Simulation summary

Crystal	Symmetry	System	Theory	Remark	Result
ZrFeNiSi2	I-4m2	-	MACE-MPA-0 (machine-learned potential)	-	mean atomic volume 14 Å^3/atom
(110) ScFeAl2 surface	P4/mmm	t_film = 4.1 Å	DFT (r2SCAN)	-	DOS within ~0.2 eV of EF 0.659 states/eV per atom; highest spin moment of any atom 2.584 μ_B
HfZr6In	P4/mmm	neutral In_i defect, 32-atom supercell	DFT (r2SCAN)	-	largest displacement magnitude among host-lattice atoms 1.385 angstrom
Fe2AgS3	-	(001) slab, thickness ≈ 11 Å, Te substituted for the outermost S	hybrid DFT (HSE06)	-	highest spin moment of any atom 3.108 μ_B
Ni7Al3	C2/m	neutral Al-on-Ni antisite (site 2 of 4), 30-atom cell, Ni-rich	DFT (r2SCAN)	-	ΔEf 1.4 eV
Ir2Rh	P4/mmm	-	hybrid DFT (HSE06)	-	DOS within ~0.2 eV of EF 0.780 states/eV per atom
Mo2SSeTe2	Pm	neutral Cu interstitial, 36-atom cell	hybrid DFT (HSE06)	-	computed largest spacing between adjacent energy levels near the Fermi level 0.895 eV; computed highest occupied to lowest unoccupied eigenvalue gap 0.000 eV
SrPdIn4	P21/m	Ag_Pd defect, site fraction 1/4	SOGGA	doubtful: it includes the strain energy of another functional's geometry	ΔE_sub 1.0 eV
Ba3AlO	Pm-3m	-	PBEsol+D3	-	ΔEf -1.1 eV per atom
DyAg2In	Fm-3m	-	OFR2	-	DOS within ~0.4 eV of EF 1.412 states/eV per atom; spin polarisation near the Fermi level -71.59 %; highest spin moment of any atom 4.552 μ_B
(100) melilite-type Be2Pr2GeO7 surface	-	t_film = 3.8 Å	DFT (PBEsol)	not the ground state	highest spin moment of any atom 1.831 μ_B
Sn2Ge5	P-1	P_Ge defect (site 2 of 5), site fraction 1/20	DFT (LDA)	-	DOS within ~0.4 eV of EF 0.150 states/eV per atom
(100) Ag2Zn2Sn surface	P4/mbm	t_film = 3.9 Å	hybrid DFT (HSE06)	doubtful	DOS within ~0.2 eV of EF 0.278 states/eV per atom
Co5Al2Ga4	Imm2	-	MACE-MPA-0 (machine-learned potential)	-	vt (polycrystal) 3.333 km/s; θD from the mean sound velocity 474.8 K
chalcopyrite CdSnAs2	I-42d	Sb_Sn defect, site fraction 1/8	hybrid DFT (HSE06)	doubtful: it includes the strain energy of another functional's geometry	ΔE_sub 1.2 eV
SmC3O6H3	R3m	neutral O_i defect, 26-atom simulation cell, with respect to the elemental phases	DFT (r2SCAN)	doubtful: it includes the strain energy of another functional's geometry	ΔEf -2.5 eV
infinite-layer BaCuO2	-	neutral V_Ba defect, 32-atom simulation cell, with respect to the elemental phases	GAM	doubtful: it includes the strain energy of another functional's geometry	ΔEf 6.1 eV
(100) Sr2MgRhO6 surface	I4/m	t_film = 8.3 Å	DFT (r2SCAN)	not the ground state	net spin moment 0.3 Bohr magnetons per atom
(110) MgYCu2 surface	Fm-3m	t_film = 7.0 Å	PET-OMat-S (machine-learned potential)	-	surface energy γ 1.0 J/m2
Hf3NiC	Cmcm	-	PET-MAD-S 1.6 (machine-learned potential)	-	mean atomic volume 16 Å^3/atom
MoPd3Rh5	Imm2	-	MACE-MPA-0 (machine-learned potential)	-	GH 101.9 GPa; Young's modulus E in the Hill approximation 265.4 GPa; highest Gamma-point phonon wavenumber of the calculated cell 206.5 1/cm; E_mix (ref. MoPd8 and MoRh8, both I4/mmm) 50.15 meV per atom; νH 0.302; longitudinal sound velocity vl (polycrystalline) 5.546 km/s
(001) BaCa2Sn surface	Cmcm	t_film = 9.0 Å	HSE03+SOC	-	computed band gap 0.0 eV
TiAgCuAl9	P4mm	Sn_Al defect (next to 8 Al, 2 Cu and 2 Ti), site fraction 1/36	DFT (r2SCAN)	-	mean dopant–neighbour distance over the 12 closest atoms 2.985 angstrom; ΔV/V (per-atom volumes) 4.006 %
B2 CoAl	Pm-3m	In substituting for Al, 1 in 16	PET-MAD-S 1.6 (machine-learned potential)	-	ΔE_sub 2.2 eV
(100) Ag8Al surface	I4/mmm	t_film = 4.3 Å	hybrid DFT (HSE06)	doubtful	vacuum work function 4.1 eV
Ni5InP	P4/mmm	Co substituting for Ni (12-fold site), 1 in 20	DFT (r2SCAN)	-	DOS within ~0.4 eV of EF 0.556 states/eV per atom
TiGe	Cmcm	(001) surface, 12.8 Å film	vdW-DF2	doubtful: it includes the strain energy of another functional's geometry	surface energy γ 0.9 J/m2
(100) TaSi2C3 surface	I-4m2	t_film = 7.9 Å	DFT (PBEsol)	-	DOS within ~0.2 eV of EF 0.460 states/eV per atom
SrAu4ZnIn	I-4m2	(100) surface, 10.6 Å film	HISS	-	vacuum work function 4.5 eV
V6RhCo	Pm-3	neutral Co_V defect, 32-atom simulation cell, with respect to the elemental phases	hybrid DFT (HSE06)	doubtful: it includes the strain energy of another functional's geometry	ΔEf 1.5 eV
(010) Sr2AgAl surface	P21/m	t_film = 9.3 Å	HSE12s	-	DOS within ~0.2 eV of EF 0.640 states/eV per atom
wurtzite GaN	P63mc	Be substituting for Ga, 1 in 18	r2SCAN+rVV10	-	ΔE_sub 1.2 eV